DFT results

Crystal, Space group, Case, Method, Remark, Result
beta-Si3N4, P63/m, "Bi(Si), charge -1, atom: N with 2 Si at 1.62 Å, 1.8 Å from the defect", r2SCAN ΔSCF, such values missed their lab check, "N 1s BE shift referenced to the same crystallographic site in the pristine host -3.08 eV; N 1s core-level binding energy shift relative to the average over N sites in the perfect crystal -3.39 eV; N 1s BE shift due to initial-state effects, relative to the same lattice site in the pristine bulk -2.92 eV; screening contribution to the N 1s binding-energy shift with respect to the corresponding site in the pristine crystal -0.16 eV"
"dried non-crystalline SiO2 with strained, surface-exposed Si and free OH at an areal density of 1.4 nm⁻²", -, "N atom (in C2H6N; bonded to 2 C, and to Si of the surface) of reacted Ta(NMe2)5 (split into C8H24N4Ta (on O) and C2H6N (on Si)), coverage 0.69 per nm²", PBEsol ΔSCF on r2SCAN+rVV10 geometries, "not checked against measurements; one small patch, and a learned potential made the glass; the surface is metastable, as it has a lower form; other products may be lower", "core-level N 1s binding-energy shift (relative to N bonded to 2 C and Ta in gaseous Ta(NMe2)5, the mean over its unlike such atoms) 1.59 eV"